DFT results

## cadmium cyanamide (space group R-3m)
SOGGA11-X results
calculated largest E_g near the Fermi energy: 5.334 eV
calculated energy gap between occupied and unoccupied states: 5.334 eV

## GdKS2 (space group R-3m)
r2SCAN meta-GGA results
formation energy from the elements: -2.2 eV atom⁻¹

## FeMo2Ta3(101) (space group P4/mmm), 9.0 Å thick
r2SCAN meta-GGA results
mean density of states in a window of roughly ±0.2 eV centred on E_F: 0.800 states/eV per atom
spin polarization near the Fermi level: -5.09 %
maximum site-projected spin moment: 2.243 μ_B

## delafossite silver aluminum oxide(10-10) (space group R-3m), 5.8 Å thick
r2SCAN meta-GGA results
workfunction: 5.7 eV

## Sr2AlO3H (space group I4mm), neutral Al vacancy, 35-atom cell
DFT-LDA results
remark: doubtful: the moment doesn't fit the electron count, so bands are partly filled on this k-mesh
total spin magnetic moment of the cell: 2.85 μ_B
maximum site-projected spin moment: 0.390 μ_B

## FeCo (space group Cmme)
DFT-LDA results
mean density of states in a window of roughly ±0.2 eV centred on E_F: 1.294 states/eV per atom
mean Fermi speed: 2.514 10⁵ m/s
spin polarization near the Fermi level: -50.66 %
maximum site-projected spin moment: 2.320 μ_B
lab value: Fe0.5Co0.5 (alloy): ordered moment 2.9 μB (for Fe, neutron diffraction)

## AlPSiS (space group P3m1), atomically thin sheet, 3-layer
PET-OMat-S+D3(BJ) (machine-learned potential) results
energy of cleavage: 0.3 J m-2

## Ba5Sb4(001) (space group Cmce), 4.5 Å thick
r2SCAN meta-GGA results
electron affinity: 1.8 eV

## SnCa3F2 (space group Cmcm), Cd dopant on a Ca site (4-fold site), 1 in every 12 substituted
HSEsol results
calculated largest E_g near the Fermi energy: 0.801 eV
calculated energy gap between occupied and unoccupied states: 0.801 eV

## NiIrSi(110) (space group F-43m), 7.7 Å thick
BLYP results
remark: doubtful: it includes the strain energy of another functional's geometry
surface energy σ: 1.4 J m-2

## Th3P4-type U3Sb4, Ta dopant on a U site, 1 in every 12 substituted
DFT (PBEsol) results
remark: doubtful: the moment doesn't fit the electron count, so bands are partly filled on this k-mesh
total spin magnetic moment of the cell: 22.5 μ_B
maximum site-projected spin moment: 1.938 μ_B

## Mn2TaGe (space group Fm-3m)
rMS-RPBEl results
net spin moment: 1.3 μ_B/atom

## Pd8Mn(110) (space group I4/mmm), 11.6 Å thick
mBEEF results
calculated VBM–CBM gap: 0.0 eV

## 1T-silicon ditelluride, Re dopant on a Si site, 1 in every 9 substituted
DFT-LDA results
mean density of states in a window of roughly ±0.4 eV centred on E_F: 0.543 states/eV per atom

## Zr2ScMg3 (space group C2/m), neutral Mg vacancy (next to 6 Mg, 4 Sc and 2 Zr), 36-atom cell, chemical potentials of the pure elements
r2SCAN meta-GGA results
formation enthalpy: 1.7 eV

## Hf3S4SeTe (space group Cm)
r2SCAN+D3(BJ)-ATM results
formation energy from the elements: -1.7 eV atom⁻¹

## BTO(001) (space group C2/m), 12.1 Å thick
HSE06 hybrid DFT results
surface energy σ: 0.6 J m-2

## manganese disulfide (space group P-3m1), atomically thin sheet, 2-layer
r2SCAN+rVV10 results
net spin moment: 1.0 μ_B/atom

## Zr2HfAl4C6 (space group R-3m)
HSEsol results
calculated VBM–CBM gap: 0.0 eV

## Rh5Pt (space group P4/mmm), (110) surface, 5.7 Å film
MS0 results
mean density of states in a window of roughly ±0.2 eV centred on E_F: 1.482 states/eV per atom

## In4Bi3LaO12 (space group Pm)
DFT (PBEsol) results
remark: doubtful
hole conductivity effective mass (directional harmonic mean): 3.039 mₑ

## Mo5Ta3 (space group I4/mmm)
SevenNet-0 (machine-learned potential) results
remark: without LO-TO splitting
highest Γ-point phonon frequency: 164 cm⁻¹

## In8AuY2 (space group Cmmm), Zr dopant on an Y site, 1 in every 6 substituted
DFT (PBEsol) results
mean density of states in a window of roughly ±0.4 eV centred on E_F: 0.442 states/eV per atom

## perovskite GaYO3 (space group Pnma), C dopant on an O site (4-fold site), 1 in every 24 substituted
HSE06 hybrid DFT results
substitution energy E_sub: 8.6 eV